{"compound": "Sr4Bi6O19", "space_group": "I23", "method": "HSE06 + spin-orbit coupling", "remark": "The holes are so heavy that they may hop rather than move in bands, which the calculation assumes", "undoped Seebeck coefficient with scattering by density of states (900 K) [μV/K]": -792}